We ran optB88-vdW//rev-vdW-DF2 on CH3C(O)NCH(ads) → CH3C(O)NC(ads) + H(ads) on the Ru(0001) surface (remark: not checked against measurements) and found that its reaction energy for separately adsorbed reactants and products is -0.25 eV.